Relaxed structures from a DFT study of these cases:
- an N dangling bond (backed by two Ga and one Al) with O in place of the N near the interface of Si3N4 on the polar faces of Al0.25Ga0.75N
- an N dangling bond (backed by two Ga and one Al) near the interface of Si3N4 on the polar faces of Al0.25Ga0.75N

They can include metastable forms and reference structures, such as a clean host or a free molecule. Learned potentials proposed many of the starting structures, and made any amorphous part.

A periodic cell (Al20Ga55H20N145OSi50), relaxed in HSE06:
291
Lattice="11.4786 0 0 -0.4415 11.4701 0 -0.3003 -0.2072 23.7841" pbc="T T T"
H 7.304 10.315 0.017
N 10.202 1.199 0.47
N 0.051 6.654 0.53
N 9.177 4.414 0.676
N 6.989 1.979 0.799
N 3.828 2.722 0.829
N 0.753 3.524 0.833
N 6.086 5.031 0.763
N 10.587 9.677 0.833
N 4.286 11.063 0.765
N 8.298 7.377 0.916
N 5.22 8.05 0.91
N 1.642 0.397 0.962
N 3.094 5.829 0.956
O 2.109 8.918 1.023
N 7.475 10.42 1.004
Ga 8.745 2.496 1.24
Ga 10.135 7.861 1.333
Al 9.262 10.966 1.317
Ga 6.536 0.271 1.417
Ga 3.362 0.899 1.436
Al 0.412 1.67 1.351
Ga 5.686 3.193 1.394
Ga 10.955 4.876 1.391
Ga 7.832 5.575 1.439
Ga 1.779 7.059 1.384
Al 0.861 10.171 1.444
Ga 2.577 4.108 1.451
Al 4.761 6.272 1.453
Ga 6.978 8.633 1.54
Ga 3.897 9.336 1.509
N 8.791 2.516 3.249
N 9.225 10.938 3.234
N 0.358 1.759 3.268
N 10.963 4.849 3.304
N 10.099 7.843 3.293
N 6.524 0.205 3.365
N 3.493 0.958 3.382
N 5.661 3.323 3.353
N 2.575 4.059 3.398
N 7.824 5.548 3.363
N 4.824 6.331 3.373
N 1.728 7.11 3.377
N 6.944 8.614 3.448
N 3.9 9.325 3.43
N 0.851 10.087 3.352
Ga 1.684 0.452 3.922
Ga 10.098 1.244 3.938
Ga 6.997 2.014 3.923
Ga 9.201 4.287 3.947
Al 3.039 5.831 3.924
Ga 10.541 9.65 3.938
Ga 3.902 2.759 3.986
Ga 0.803 3.523 3.96
Al 6.087 5.057 3.972
Ga -0.039 6.609 3.996
Ga 8.328 7.343 3.976
Al 5.215 8.079 4.019
Al 2.134 8.857 3.991
Ga 7.451 10.436 3.967
Ga 4.344 11.148 4.038
N 2.998 5.843 5.849
N 1.693 0.464 5.894
N 10.096 1.228 5.891
N 6.987 1.958 5.896
N 3.893 2.752 5.927
N 0.773 3.545 5.916
N 9.251 4.3 5.897
N 6.106 5.043 5.857
N -0.035 6.559 5.944
N 8.333 7.36 5.912
N 5.192 8.128 5.896
N 2.163 8.852 5.897
N 10.531 9.651 5.887
N 7.421 10.455 5.918
N 4.367 11.131 5.987
Al 6.547 0.213 6.531
Ga 8.76 2.498 6.509
Ga 5.668 3.258 6.531
Ga 2.567 4.051 6.521
Al 10.981 4.801 6.522
Ga 7.872 5.557 6.496
Ga 4.773 6.319 6.516
Al 1.72 7.095 6.49
Ga 10.11 7.873 6.535
Ga 6.975 8.645 6.505
Al 3.892 9.364 6.522
Ga 0.83 10.147 6.545
Ga 9.208 10.918 6.543
Ga 3.452 0.966 6.565
Ga 0.383 1.739 6.556
N 6.536 0.215 8.435
N 10.99 4.788 8.418
N 7.826 5.552 8.431
N 1.725 7.094 8.38
N 6.945 8.625 8.449
N 3.921 9.328 8.412
N 3.423 1 8.525
N 0.415 1.7 8.526
N 8.756 2.501 8.451
N 5.63 3.283 8.488
N 2.61 4.006 8.481
N 4.826 6.313 8.475
N 10.104 7.909 8.476
N 0.845 10.19 8.519
N 9.21 10.914 8.495
Ga 9.197 4.309 9.027
Ga -0.04 6.601 9.025
Ga 8.312 7.357 9.016
Al 5.221 8.088 9.028
Ga 10.086 1.235 9.107
Ga 6.98 1.998 9.09
Al 3.897 2.757 9.102
Ga 0.842 3.514 9.13
Al 6.106 5.031 9.05
Ga 3.02 5.814 9.09
Ga 2.153 8.856 9.108
Ga 7.426 10.407 9.086
Ga 4.31 11.132 9.063
Al 1.716 0.452 9.165
Ga 10.558 9.692 9.19
N 6.127 4.998 10.944
N -0.02 6.639 10.948
N 8.34 7.378 10.924
N 5.21 8.082 10.916
N 3.901 2.764 11.002
N 9.194 4.311 10.951
N 2.963 5.84 11.037
N 7.429 10.409 11.048
N 4.264 11.045 11.004
N 1.685 0.45 11.088
N 10.066 1.293 11.05
N 7.037 1.979 11.061
N 0.818 3.495 11.126
N 2.176 8.805 11.075
N 10.555 9.752 11.209
Ga 10.967 4.863 11.525
Ga 6.463 0.166 11.592
Al 0.352 1.706 11.644
Al 8.785 2.577 11.576
Ga 5.668 3.226 11.628
Ga 7.859 5.617 11.581
Ga 4.781 6.269 11.557
Ga 10.096 7.897 11.602
Ga 6.981 8.592 11.564
Al 3.925 9.262 11.6
Ga 3.474 0.964 11.703
Al 1.667 7.07 11.675
Ga 2.603 4.056 11.781
Ga 9.13 11.025 11.754
Ga 0.941 10.115 11.864
H 0.236 1.506 13.223
H 3.706 1.118 13.285
N 6.096 0.024 13.425
N 8.942 2.943 13.382
N 10.795 5.196 13.452
N 8.075 5.764 13.495
N 5.008 6.1 13.454
N 1.386 7.155 13.546
N 9.985 7.809 13.494
N 6.974 8.272 13.451
N 4.052 8.684 13.553
N 5.57 3.136 13.732
N 2.948 4.277 13.658
N 9.02 0.003 13.807
N 1.57 9.831 13.812
H 6.54 3.391 13.945
H -0.019 4.532 13.875
Si 9.151 4.562 13.928
H 4.259 9.617 13.944
Si 8.389 7.406 14.006
Si 5.483 7.61 14.041
Si -0.221 6.837 14.113
Si 4.548 4.65 14.216
H 0.451 2.648 14.305
Si 2.378 8.345 14.312
H 9.317 10.981 14.359
Si 5.611 1.353 14.456
Si 6.955 11.193 14.489
Si 8.842 1.725 14.566
N 0.554 3.389 15.008
Si 2.173 3.905 15.125
Si 0.898 10.605 15.108
N 7.264 1.389 15.151
N 1.528 0.807 15.379
N 10.674 10.654 15.529
N 9.203 4.315 15.595
N 3.369 2.745 15.707
N 8.458 7.852 15.713
N 4.661 0.477 15.77
N 10.102 1.838 15.764
N 5.683 7.655 15.752
N 6.585 10.18 15.787
N 4.697 4.838 15.947
N -0.392 6.787 15.864
Si 10.617 3.459 16.024
N 2.804 8.048 16.004
Si -0.095 0.81 16.134
Si 3.025 1.184 16.144
H 9.039 5.104 16.203
N 1.942 5.253 16.253
Si 7.03 8.59 16.289
Si 9.801 7.582 16.747
Si 4.368 7.933 16.745
N 1.281 10.024 16.745
Si 4.531 3.348 16.842
Si 5.267 10.869 16.776
H 6.413 2.06 16.924
Si 0.485 5.751 17.004
Si 3.434 5.397 17.056
Si -0.369 10.201 17.148
Si 2.505 9.163 17.443
N 4.238 9.579 17.374
N 11.064 4.215 17.466
N 5.689 2.365 17.579
H 6.808 6.056 17.699
N 2.591 1.361 17.789
N 10.296 8.916 17.785
N -0.146 0.316 17.857
N 9.4 6.433 17.944
N 4.048 6.707 17.949
N 6.843 0.125 18.029
N 7.078 8.772 18.004
N 3.494 4.009 18.061
H 2.035 0.624 18.193
N 0.6 6.747 18.435
H 8.744 2.146 18.521
Si 7.93 5.998 18.651
Si 7.365 10.364 18.728
Si 2.673 2.734 18.799
Si 10.06 3.895 18.904
Si 5.906 1.286 19.007
N 9.649 2.213 18.976
N 8.354 4.434 19.2
Si 10.568 6.518 19.229
N 2.105 8.847 19.178
Si 10.363 0.688 19.272
N 8.974 10.676 19.35
Si 10.105 9.301 19.484
Si 6.498 8.127 19.567
Si 4.269 6.284 19.669
N 4.984 -0.053 19.806
N 1.298 3.035 19.825
Si 1.6 7.266 19.78
N 10.929 4.981 19.932
N 3.808 2.298 19.987
N 5.42 4.91 20.03
N 2.56 5.862 20.12
N 7.494 6.864 20.102
N 4.892 7.93 20.116
N 6.395 2.491 20.224
N 9.888 7.78 20.166
N 6.638 9.757 20.168
Si 7.102 4.062 20.294
N 2.135 0.322 20.355
N -0.028 9.892 20.433
Si 1.716 10.064 20.419
Si 1.124 4.663 20.466
Si 4.892 3.37 20.611
Si 4.783 9.748 20.644
Si 3.769 0.73 20.654
Si 1.127 1.602 20.902
N 10.987 0.938 20.995
H -0.385 10.701 20.952
Si 8.689 7.379 21.32
H 0.16 8.227 21.343
N 0.688 7.357 21.377
N 3.145 9.903 21.496
Si 7.256 10.093 21.767
N 8.372 0.277 22.018
N 7.346 4.329 22.034
N 0.772 4.831 22.182
N 9.547 6.035 22.216
N 8.194 8.744 22.178
H 7.565 0.83 22.325
N 4.062 0.938 22.335
N 4.508 3.644 22.269
N 5.527 10.15 22.252
Si 9.81 1.254 22.372
N 1.663 2.296 22.394
N 10.106 3.035 22.382
H 5.459 6.142 22.393
Si -0.161 6.248 22.485
Si 8.958 4.41 22.685
Si 5.76 4.752 22.79
Si 4.038 10.818 22.796
Si 3.419 2.412 22.891
Si 0.365 3.351 22.892
H 10.255 9.457 23.595
H 7.948 7.335 23.691
H 4.946 7.896 23.675

A periodic cell (Al20Ga55H20N145OSi50, charge +1, net moment 1 μB), relaxed in HSE06:
291
Lattice="11.4786 0 0 -0.4415 11.4701 0 -0.3003 -0.2072 23.7841" pbc="T T T"
H 7.3 10.306 0.019
N 10.202 1.199 0.469
N 0.05 6.655 0.532
N 9.176 4.414 0.678
N 6.987 1.979 0.8
N 3.827 2.722 0.832
N 0.752 3.524 0.834
N 6.084 5.03 0.766
N 10.586 9.676 0.834
N 4.284 11.065 0.767
N 8.296 7.375 0.919
N 5.219 8.048 0.914
N 1.641 0.397 0.963
N 3.092 5.828 0.959
O 2.108 8.916 1.025
N 7.472 10.418 1.006
Ga 8.742 2.496 1.241
Ga 10.133 7.861 1.336
Al 9.26 10.963 1.317
Ga 6.536 0.27 1.419
Ga 3.359 0.899 1.44
Al 0.411 1.669 1.353
Ga 5.686 3.191 1.399
Ga 10.954 4.875 1.395
Ga 7.831 5.574 1.443
Ga 1.78 7.059 1.387
Al 0.86 10.17 1.445
Ga 2.576 4.107 1.456
Al 4.758 6.272 1.458
Ga 6.976 8.631 1.545
Ga 3.896 9.335 1.51
N 9.223 10.935 3.234
N 0.357 1.756 3.27
N 8.79 2.513 3.25
N 10.961 4.846 3.308
N 10.097 7.84 3.296
N 6.523 0.202 3.368
N 3.491 0.955 3.386
N 5.659 3.32 3.358
N 2.574 4.056 3.404
N 7.822 5.545 3.367
N 4.822 6.327 3.378
N 1.726 7.106 3.382
N 3.899 9.322 3.433
N 0.85 10.084 3.354
N 6.943 8.61 3.453
Ga 1.682 0.448 3.92
Ga 10.096 1.24 3.936
Ga 6.996 2.01 3.923
Ga 9.199 4.284 3.947
Al 3.038 5.828 3.926
Ga 10.539 9.647 3.936
Ga 3.901 2.755 3.988
Ga 0.801 3.52 3.961
Al 6.085 5.053 3.975
Ga -0.04 6.606 3.996
Ga 8.326 7.339 3.977
Al 5.213 8.076 4.02
Al 2.133 8.854 3.992
Ga 7.45 10.432 3.966
Ga 4.343 11.144 4.038
N 1.692 0.458 5.896
N 10.094 1.222 5.891
N 6.985 1.952 5.9
N 3.892 2.746 5.934
N 0.772 3.539 5.92
N 9.248 4.295 5.9
N 6.104 5.037 5.863
N 2.996 5.837 5.855
N -0.036 6.554 5.947
N 8.331 7.354 5.915
N 5.19 8.121 5.9
N 2.161 8.845 5.901
N 10.529 9.645 5.888
N 7.419 10.449 5.921
N 4.365 11.125 5.99
Al 6.545 0.207 6.528
Ga 8.76 2.492 6.505
Ga 5.667 3.252 6.528
Ga 2.566 4.045 6.518
Al 10.978 4.796 6.519
Ga 7.871 5.552 6.494
Ga 4.771 6.313 6.514
Al 1.718 7.089 6.489
Ga 10.108 7.868 6.532
Ga 6.973 8.639 6.502
Al 3.89 9.358 6.52
Ga 0.828 10.14 6.541
Ga 9.207 10.912 6.539
Ga 3.45 0.958 6.56
Ga 0.381 1.731 6.551
N 6.535 0.207 8.436
N 10.986 4.782 8.419
N 7.823 5.545 8.434
N 1.724 7.084 8.386
N 3.919 9.319 8.415
N 3.42 0.99 8.528
N 0.413 1.691 8.527
N 8.756 2.493 8.452
N 5.63 3.275 8.494
N 2.608 3.997 8.49
N 4.821 6.305 8.482
N 10.102 7.901 8.476
N 6.942 8.617 8.451
N 0.843 10.181 8.519
N 9.208 10.907 8.494
Ga 9.193 4.301 9.021
Al 6.105 5.025 9.046
Ga -0.044 6.595 9.02
Ga 8.31 7.351 9.011
Al 5.219 8.081 9.024
Ga 10.084 1.226 9.103
Ga 6.982 1.988 9.08
Al 3.898 2.742 9.086
Ga 0.832 3.504 9.111
Ga 3.018 5.806 9.082
Ga 2.149 8.849 9.102
Ga 7.425 10.399 9.078
Ga 4.309 11.122 9.057
Al 1.712 0.442 9.16
Ga 10.556 9.684 9.181
N 9.191 4.303 10.949
N -0.022 6.631 10.949
N 8.338 7.37 10.923
N 5.205 8.07 10.919
N 3.906 2.745 11.003
N 6.124 4.993 10.95
N 7.429 10.399 11.045
N 4.264 11.033 11.003
N 1.681 0.439 11.089
N 10.066 1.286 11.052
N 7.036 1.969 11.059
N 0.815 3.487 11.125
N 2.962 5.821 11.057
N 2.173 8.79 11.077
N 10.553 9.742 11.205
Ga 10.958 4.859 11.518
Ga 6.466 0.154 11.583
Al 0.348 1.696 11.641
Al 8.785 2.569 11.572
Ga 5.677 3.219 11.602
Ga 7.864 5.612 11.575
Ga 4.786 6.264 11.552
Ga 10.091 7.891 11.596
Ga 6.98 8.586 11.557
Al 3.92 9.253 11.594
Ga 3.471 0.936 11.698
Ga 2.604 4.023 11.694
Al 1.659 7.062 11.673
Ga 9.13 11.015 11.743
Ga 0.932 10.101 11.855
H 0.243 1.543 13.226
H 3.695 1.113 13.278
N 6.112 0.021 13.421
N 8.928 2.941 13.381
N 10.777 5.193 13.447
N 6.966 8.265 13.447
N 8.055 5.759 13.498
N 4.972 6.103 13.47
N 9.98 7.801 13.491
N 1.4 7.11 13.558
N 4.044 8.681 13.554
N 2.999 4.245 13.702
N 9.033 -0.004 13.804
N 5.593 3.136 13.751
N 1.551 9.802 13.812
H 6.58 3.369 13.916
H -0.041 4.526 13.867
Si 9.136 4.559 13.928
H 4.245 9.616 13.943
Si 8.384 7.403 14.008
Si 5.475 7.627 14.047
Si -0.23 6.829 14.114
H 0.465 2.671 14.309
Si 4.654 4.651 14.269
Si 2.373 8.332 14.32
H 9.333 10.976 14.356
Si 5.652 1.342 14.455
Si 6.972 11.18 14.484
Si 8.856 1.716 14.56
N 0.546 3.418 15.012
Si 0.895 10.599 15.104
N 7.282 1.378 15.155
Si 2.13 3.951 15.209
N 1.533 0.808 15.353
N 10.675 10.661 15.528
N 9.19 4.32 15.598
N 3.348 2.794 15.67
N 8.455 7.854 15.713
N 4.666 0.512 15.753
N 10.114 1.848 15.755
N 5.68 7.659 15.754
N 6.583 10.18 15.784
N -0.395 6.793 15.864
Si 10.6 3.472 16.035
N 4.737 4.848 15.979
N 2.803 8.047 16.011
Si -0.091 0.814 16.131
Si 3.027 1.197 16.102
H 9.022 5.113 16.201
N 1.953 5.297 16.273
Si 7.029 8.592 16.296
N 1.282 10.033 16.741
Si 9.797 7.59 16.751
Si 4.37 7.952 16.751
Si 5.274 10.885 16.776
H 6.428 2.072 16.932
Si 4.549 3.36 16.855
Si 0.472 5.776 17.02
Si 3.456 5.421 17.081
Si -0.368 10.209 17.15
Si 2.502 9.174 17.448
N 4.232 9.602 17.36
N 11.07 4.229 17.466
N 5.689 2.367 17.575
N 2.595 1.398 17.745
H 6.816 6.062 17.697
N 10.294 8.925 17.784
N -0.135 0.329 17.853
N 9.405 6.44 17.948
N 6.839 0.136 18.026
N 3.487 4.007 18.041
N 4.066 6.726 17.962
N 7.074 8.78 18.007
H 2.015 0.659 18.121
N 0.598 6.765 18.441
H 8.72 2.163 18.585
Si 7.932 6.005 18.656
Si 7.364 10.375 18.729
Si 2.676 2.736 18.802
Si 10.061 3.906 18.91
Si 5.898 1.29 19.019
N 9.658 2.225 18.966
N 8.357 4.442 19.203
Si 10.568 6.53 19.242
N 2.109 8.856 19.176
Si 10.367 0.698 19.273
N 8.976 10.69 19.34
Si 10.103 9.311 19.485
Si 6.503 8.138 19.576
Si 4.278 6.299 19.69
N 4.985 -0.054 19.805
N 1.31 3.042 19.825
Si 1.602 7.277 19.788
N 10.937 4.99 19.932
N 3.836 2.292 19.958
N 5.418 4.914 20.024
N 2.565 5.87 20.114
N 7.495 6.869 20.105
N 4.896 7.941 20.127
N 6.405 2.498 20.221
N 9.885 7.793 20.171
N 6.642 9.768 20.17
N 2.138 0.336 20.334
Si 7.107 4.07 20.3
N -0.026 9.902 20.425
Si 1.717 10.077 20.414
Si 1.129 4.67 20.473
Si 4.898 3.373 20.614
Si 3.771 0.73 20.654
Si 4.785 9.756 20.651
Si 1.127 1.606 20.904
N 10.989 0.944 20.993
H -0.385 10.707 20.952
Si 8.689 7.386 21.328
H 0.163 8.234 21.347
N 0.689 7.362 21.376
N 3.142 9.917 21.493
Si 7.257 10.103 21.772
N 8.372 0.286 22.016
N 7.345 4.336 22.036
N 0.775 4.835 22.184
N 9.549 6.039 22.215
N 8.191 8.752 22.18
H 7.567 0.836 22.333
N 4.06 0.945 22.331
N 4.504 3.646 22.265
N 5.525 10.159 22.253
Si 9.81 1.26 22.377
N 1.664 2.3 22.392
N 10.107 3.04 22.381
H 5.452 6.142 22.394
Si -0.16 6.252 22.491
Si 8.958 4.414 22.69
Si 5.757 4.754 22.796
Si 4.035 10.825 22.8
Si 3.417 2.415 22.896
Si 0.365 3.354 22.895
H 10.255 9.456 23.596
H 7.943 7.332 23.694
H 4.945 7.891 23.679
